First-principles data

DFT (r2SCAN) predicts that TaV5Ir2 [P-4m2, tetragonal] has an interband contribution to ε2 at 0.5 eV of 73, an interband contribution to ε2 at 0.75 eV of 85, an interband contribution to ε2 at 1 eV of 57, an interband contribution to ε2 at 1.25 eV of 47, an interband contribution to ε2 at 1.5 eV of 43 and an interband contribution to ε2 at 2 eV of 40.

DFT (r2SCAN) predicts that YTiCo [P4/nmm, tetragonal] has an interband contribution to ε2 at 0.5 eV of 46, an interband contribution to ε2 at 0.75 eV of 19, an interband contribution to ε2 at 1 eV of 18, an interband contribution to ε2 at 1.25 eV of 24, an interband contribution to ε2 at 1.5 eV of 26 and an interband contribution to ε2 at 2 eV of 17.